Compound & Symmetry & System & Functional & Remark & Result \\
\hline
LaBiO$_{2}$Te & I4mm, tetragonal & neutral La vacancy (V$_{\mathrm{La}}$), 25-atom simulation cell & HSE06 & - & total spin moment m$_{s}$ of the cell 1 Bohr magnetons \\
NaBa$_{3}$RuO$_{6}$ & R$\bar{3}$c, rhombohedral & Cs dopant on a Ba site (Cs$_{\mathrm{Ba}}$), sublattice concentration 1/12 & r2SCAN & not the ground state & total spin moment m$_{s}$ of the cell 11 Bohr magnetons; highest spin moment of any atom 1.655 Bohr magnetons \\
Li$_{2}$TaNbO$_{6}$ & R3, rhombohedral & Zr dopant on a Ta site (Zr$_{\mathrm{Ta}}$), sublattice concentration 1/4 & PBEsol & - & total spin moment m$_{s}$ of the cell 1 Bohr magnetons; highest spin moment of any atom 0.087 Bohr magnetons \\
RbLiWO4 & I-4 & neutral Li vacancy, 28-atom cell & rVV10 & - & total spin moment m$_{s}$ of the cell 0.999 Bohr magnetons; highest spin moment of any atom 0.095 Bohr magnetons \\
BeZnS2 & I-42d & B substituting for Zn, 1 in 8 & PBEsol & doubtful & total spin moment m$_{s}$ of the cell 0.331 Bohr magnetons; highest spin moment of any atom 0.065 Bohr magnetons \\
CuAlBr$_{4}$ & P$\bar{4}$2c, tetragonal & Sn dopant on an Al site (Sn$_{\mathrm{Al}}$), sublattice concentration 1/4 & LDA & doubtful & total spin moment m$_{s}$ of the cell 0.000 Bohr magnetons; highest spin moment of any atom 0.000 Bohr magnetons \\
LiScHf$_{2}$O$_{6}$ & R3, rhombohedral & Co dopant on a Li site (Co$_{\mathrm{Li}}$), sublattice concentration 1/4 & r2SCAN & - & total spin moment m$_{s}$ of the cell 2 Bohr magnetons; highest spin moment of any atom 1.968 Bohr magnetons \\
Cu$_{2}$ZnSiS$_{4}$ & Pmn2$_{1}$, orthorhombic & Sb dopant on a Zn site (Sb$_{\mathrm{Zn}}$), sublattice concentration 1/4 & PBEsol & - & total spin moment m$_{s}$ of the cell 1 Bohr magnetons; highest spin moment of any atom 0.264 Bohr magnetons \\
hexagonal WO$_{3}$ & P6/mmm, hexagonal & Ti dopant on a W site (Ti$_{\mathrm{W}}$), 16.7% Ti doping & WC & - & total spin moment m$_{s}$ of the cell 0.001 Bohr magnetons; highest spin moment of any atom 0.000 Bohr magnetons \\
Ag$_{2}$Ga$_{2}$STe$_{3}$ & C2, monoclinic & As dopant on a Te site (As$_{\mathrm{Te}}$) (site 1 of 2), sublattice concentration 1/12 & r2SCAN+D4 & - & total spin moment m$_{s}$ of the cell 1 Bohr magnetons; highest spin moment of any atom 0.271 Bohr magnetons \\
Nb2C & P-3m1 & Mn substituting for Nb, 1 in 18 & r2SCAN & doubtful & total spin moment m$_{s}$ of the cell 2.628 Bohr magnetons \\
GaPOS3 & P1 & Cl substituting for O, 25% Cl & mTASK & - & total spin moment m$_{s}$ of the cell 0.999 Bohr magnetons; highest spin moment of any atom 0.307 Bohr magnetons \\
CaBi$_{2}$HfO$_{6}$ & R3, rhombohedral & Ge dopant on a Bi site (Ge$_{\mathrm{Bi}}$) (site 2 of 2), sublattice concentration 1/6 & PBEsol & - & total spin moment m$_{s}$ of the cell 1 Bohr magnetons; highest spin moment of any atom 0.159 Bohr magnetons \\
Cu$_{2}$SnCl$_{6}$ & - & Pd dopant on a Cu site (Pd$_{\mathrm{Cu}}$) in a sheet, sublattice concentration 1/8 & PBEsol & doubtful: the moment doesn't fit the electron count, so bands are partly filled on this k-mesh & total spin moment m$_{s}$ of the cell 1.497 Bohr magnetons; highest spin moment of any atom 0.901 Bohr magnetons \\
Han purple (BaCuSi$_{2}$O$_{6}$) & I4/mmm, tetragonal & neutral H at an interstitial site (H$_{\mathrm{i}}$), 40-atom simulation cell & PBEsol & - & total spin moment m$_{s}$ of the cell 5 Bohr magnetons; highest spin moment of any atom 0.789 Bohr magnetons \\
rock-salt SrO & Fm$\bar{3}$m, cubic & Br dopant on an O site (Br$_{\mathrm{O}}$), sublattice concentration 1/16 & PBEsol & doubtful: the moment doesn't fit the electron count, so bands are partly filled on this k-mesh & total spin moment m$_{s}$ of the cell 0.776 Bohr magnetons; highest spin moment of any atom 0.021 Bohr magnetons \\